First-principles data

BaNb2Ni (Amm2)
functional: DFT-r2SCAN
largest atomic moment: 0.31 μB
magnetisation: 0.01 T
size of the spin polarisation at Fermi level: 0.00 %
lead of parallel spins over the best other order: 14 meV per magnetic atom

SrCa2Fe6As6 (#12)
functional: DFT-r2SCAN
largest atomic moment: 2.82 μB
magnetisation: 0.00 T
size of the spin polarisation at Fermi level: 0.00 %
lead of parallel spins over the best other order: -173 meV per magnetic atom

Sr2ZrReO6 (#87)
functional: DFT-r2SCAN
largest atomic moment: 1.34 μB
magnetisation: 0.00 T
lead of parallel spins over the best other order: -101 meV per magnetic atom

Fe2VO5 (Cc)
functional: DFT-HSE06
largest atomic moment: 3.95 μB
magnetisation: 0.00 T
lead of parallel spins over the best other order: -116 meV per magnetic atom

CuFeRh2O5 (#63)
functional: r²SCAN+U
remark: the magnetic order is undecided
largest atomic moment: 3.41 μB
magnetisation: 0.41 T
size of the spin polarisation at Fermi level: 16 %
lead of parallel spins over the best other order: -17 meV per magnetic atom

Ag2ScRuO5 (#12)
functional: DFT-r2SCAN
largest atomic moment: 1.38 μB
magnetisation: 0.10 T
size of the spin polarisation at Fermi level: 78 %

Zn2InMoO5 (#160)
functional: r²SCAN+U
remark: the magnetic order is undecided
largest atomic moment: 1.88 μB
magnetisation: 0.31 T
lead of parallel spins over the best other order: 0.0 meV per magnetic atom

Co2PdPtGe2 (P21/m)
functional: DFT-r2SCAN
largest atomic moment: 1.02 μB
magnetisation: 0.23 T
size of the spin polarisation at Fermi level: 45 %
lead of parallel spins over the best other order: 11 meV per magnetic atom